First-principles data

At the r²SCAN level, amorphous Ta49Al37Hf14 oxide (remark: a learned potential made the glass) shows a zero-frequency dielectric constant of 15.7. At the r²SCAN level, amorphous Si–B–Al–La–O–N (17 at.% Si, 10 at.% B, 7.5 at.% Al, 7.1 at.% La, 33.9 at.% O and 24.6 at.% N) (remark: a learned potential made the glass) shows a zero-frequency dielectric constant of 9.81. According to r²SCAN+rVV10, amorphous Hf52La28Al20 oxynitride with 35% N (remark: a learned potential made the glass) has a mass density of 7.595 g/cc, a Young's modulus E of 121 GPa, a mean cation coordination number of 5.65, a bond length (mean) of 2.212 Å and an energy of formation of -2.89 eV atom⁻¹. At the r²SCAN with HSE06's shift level, amorphous In44Ga28Zn28 oxide (remark: a learned potential made the glass) shows a RI at 633 nm of 2.056. At the r²SCAN with HSE06's shift level, amorphous Ti–Al–O (23 at.% Ti, 12.4 at.% Al and 64.6 at.% O) (remark: a learned potential made the glass) shows a calculated E$_g$ (Tauc) of 4.17 eV and a RI at 633 nm of 2.166. According to r²SCAN with HSE06's shift, amorphous AsSbSe (atomic ratio As:Sb:Se = 40:23:37) (remark: a learned potential made the glass) has a RI at 1550 nm of 3.737. According to r²SCAN with HSE06's shift, amorphous GeSeS (atomic ratio Ge:Se:S = 34:23:43) (remark: a learned potential made the glass) has a RI at 1550 nm of 2.197. At the r²SCAN level, amorphous Zr42Al23Hf18Si17 oxide (remark: a learned potential made the glass) shows a zero-frequency dielectric constant of 15.4. At the r²SCAN with HSE06's shift level, amorphous Ge18Ag7Te75 (remark: a learned potential made the glass) shows a RI at 1550 nm of 5.024. According to r²SCAN+rVV10, amorphous Si70Ge25P5 oxide (remark: a learned potential made the glass) has a mass density of 2.625 g/cc, a Young's modulus E of 62.1 GPa, a mean cation coordination number of 4.02, a bond length (mean) of 1.648 Å and an energy of formation of -2.62 eV atom⁻¹. At the r²SCAN+rVV10 level, amorphous Hf67Al28Zr5 oxynitride with 31% N (remark: a learned potential made the glass) shows a mass density of 8.152 g/cc, a Young's modulus E of 176 GPa, a mean cation coordination number of 5.57, a bond length (mean) of 2.065 Å and an energy of formation of -2.93 eV atom⁻¹. According to r²SCAN, amorphous Sn–Si–W–Zn–O (15.2 at.% Sn, 6.9 at.% Si, 5.9 at.% W, 5 at.% Zn and 67 at.% O) (remark: a learned potential made the glass) has a zero-frequency dielectric constant of 10.5. According to r²SCAN with HSE06's shift, amorphous In64Sn18Zn13Si5 oxide (remark: a learned potential made the glass) has a RI at 633 nm of 2.080. At the r²SCAN with HSE06's shift level, amorphous SbTe (atomic ratio Sb:Te = 38:62) (remark: a learned potential made the glass) shows a RI at 1550 nm of 5.216. At the r²SCAN level, amorphous Sn79In21 oxide (remark: a learned potential made the glass) shows a zero-frequency dielectric constant of 15.5. At the r²SCAN with HSE06's shift level, amorphous GeSbSeS (atomic ratio Ge:Sb:Se:S = 50:13:16:21) (remark: a learned potential made the glass; this method failed a lab check: Tauc gap, between like materials) shows a calculated E$_g$ (Tauc) of 0.481 eV. According to r²SCAN, amorphous Mg–Al–Si–O (15.4 at.% Mg, 12.6 at.% Al, 12.6 at.% Si and 59.4 at.% O) (remark: a learned potential made the glass) has a zero-frequency dielectric constant of 7.87. According to r²SCAN, amorphous Si–Ta–O–N (27 at.% Si, 7.6 at.% Ta, 50.4 at.% O and 15 at.% N) (remark: a learned potential made the glass) has a ΔE$_f$ of -2.403 eV atom⁻¹. According to r²SCAN+rVV10, amorphous Si–Ca–Al–O–N (30.4 at.% Si, 7.2 at.% Ca, 4.6 at.% Al, 23.7 at.% O and 34.1 at.% N) (remark: a learned potential made the glass) has a mass density of 2.937 g/cc, a Young's modulus E of 160 GPa, a mean cation coordination number of 4.38, a bond length (mean) of 1.910 Å and an energy of formation of -1.92 eV atom⁻¹. According to r²SCAN, amorphous Zr66Hf34 oxide (remark: a learned potential made the glass) has a zero-frequency dielectric constant of 23.4. According to r²SCAN+rVV10, amorphous Sn43Ga36In21 oxide (remark: a learned potential made the glass) has a mass density of 6.222 g/cc, a Young's modulus E of 115 GPa, a mean cation coordination number of 5.37, a bond length (mean) of 2.034 Å and an energy of formation of -1.83 eV atom⁻¹. According to r²SCAN with HSE06's shift, amorphous Zn57Ga32Sn11 oxide (remark: a learned potential made the glass) has a RI at 633 nm of 1.992. At the r²SCAN level, amorphous Al39Hf33Zr28 oxynitride with 15% N (remark: a learned potential made the glass) shows a zero-frequency dielectric constant of 16.6. According to r²SCAN with HSE06's shift, amorphous AsTeSe (atomic ratio As:Te:Se = 32:42:26) (remark: a learned potential made the glass) has a RI at 1550 nm of 4.123. According to r²SCAN+rVV10, amorphous Ti–Ta–Zr–Nb–O (15.4 at.% Ti, 7.8 at.% Ta, 4.4 at.% Zr, 3.8 at.% Nb and 68.6 at.% O) (remark: a learned potential made the glass) has a mass density of 5.348 g/cc, a Young's modulus E of 105 GPa, a mean cation coordination number of 5.77, a bond length (mean) of 1.979 Å and an energy of formation of -3.20 eV atom⁻¹. At the r²SCAN with HSE06's shift level, amorphous Si–Ge–Mg–O (20 at.% Si, 8.6 at.% Ge, 7.1 at.% Mg and 64.3 at.% O) (remark: a learned potential made the glass) shows a calculated E$_g$ (Tauc) of 5.29 eV and a RI at 633 nm of 1.573. At the r²SCAN level, FeCoNb glass (atomic ratio Fe:Co:Nb = 71:18:11) (remark: a learned potential made the glass) shows a mass density of 8.028 g/cc, a CN_avg of 12.7, a bond length (mean) of 2.628 Å and an energy of formation of 0.111 eV atom⁻¹. At the r²SCAN with HSE06's shift level, amorphous Al47Zr30Hf15Si8 oxide (remark: a learned potential made the glass) shows a calculated E$_g$ (Tauc) of 5.50 eV and a RI at 633 nm of 1.908. According to r²SCAN with HSE06's shift, amorphous SiSeS (atomic ratio Si:Se:S = 14:42:44) (remark: a learned potential made the glass; this method failed a lab check: Tauc gap, between like materials) has a calculated E$_g$ (Tauc) of 1.92 eV. At the r²SCAN level, amorphous Si–Al–B–Ti–O (19.6 at.% Si, 9.6 at.% Al, 3.9 at.% B, 2.5 at.% Ti and 64.4 at.% O) (remark: a learned potential made the glass) shows a zero-frequency dielectric constant of 5.15. According to a learned potential, amorphous As27Ge18Te28.6Se26.4 has a mass density of 4.720 g/cc, an atomic density of 31.36 atoms/nm³ and a ⟨CN⟩ of 2.67. According to r²SCAN with HSE06's shift, amorphous Si–Mg–Al–B–O (19.3 at.% Si, 8.7 at.% Mg, 8 at.% Al, 1.9 at.% B and 62.1 at.% O) (remark: a learned potential made the glass) has a calculated E$_g$ (Tauc) of 6.28 eV and a RI at 633 nm of 1.552.